compound & case & functional & remark & result \\
\hline
MoSi2/AlN(000-1) stack & - & r²SCAN with HSE06 band edges & this method failed its lab check & electron barrier height 2.17 eV; hole barrier height 3.43 eV \\
ScPd3/3C-SiC(001) stack & - & DFT-r2SCAN & - & interfacial energy 1.47 J/m2 \\
single-layer MoTe2 contacted by Ni(100) & - & r²SCAN+rVV10 & - & ideal work of separation (unrelaxed) 1.552 J/m2; interfacial spacing 2.288 angstrom; contact work function 5.054 eV; sheet-induced vacuum level shift -0.740 eV \\
P63/mmc Hf(0001) on P-3m1 CaMg2Bi2(0001) & - & r²SCAN+rVV10 & this method failed a lab check: work of separation & work of separation 1.69 J/m2 \\
PdZn/α-Ga2O3(0001) stack & - & r²SCAN with HSE06 band edges & this method failed its lab check & electron barrier height 1.27 eV; hole barrier height 3.35 eV \\
Fm-3m Rh(110) on Pm-3n Cr3Si(110) & - & r²SCAN+rVV10 & - & work of separation 6.91 J/m2; shortest distance across the interface 2.33 angstrom; work function difference (Rh minus Cr3Si) 0.54 eV \\
Im-3m Mo(111) on top of Pmn21 Cu2HgSiSe4(010) & - & r²SCAN+rVV10 & this method failed a lab check: work of separation & work of separation 2.50 J/m2 \\
R-3m Ca2Pt3O8(0001) on top of Fm-3m ZrO2(111) & - & r²SCAN+rVV10 & - & work of separation 0.51 J/m2; shortest distance across the interface 2.38 angstrom; interface dipole -0.48 eV \\
TaSi2 on Si(111), with segregated Pd & - & r²SCAN with HSE06 band edges & this method failed its lab check & electron barrier height 0.68 eV; hole barrier height 0.44 eV \\
I-42d ZnSnP2(100) on F-43m AlP(100), fit 2 & - & r²SCAN+rVV10 with dielectric-dependent hybrid r²SCAN band edges & not checked against measurements & valence band offset of ZnSnP2 with respect to AlP 0.83 eV; conduction band offset of ZnSnP2 with respect to AlP 0.06 eV \\
B-doped NiSi(101)/Si(111) interface (B on Si site) & 1.95×10¹⁴ per cm² & DFT-HSE06 & an idealized interface; the same calculation in r2SCAN failed its lab check & segregation energy from bulk Si -0.84 eV; interfacial segregation energy relative to bulk NiSi -1.23 eV; ΔE for impurity transfer (bulk Si → bulk NiSi) 0.39 eV \\
YIr2/AlGaN2(10-10) stack & - & r²SCAN with HSE06 band edges & this method failed its lab check & electron barrier height 2.64 eV; hole barrier height 1.54 eV \\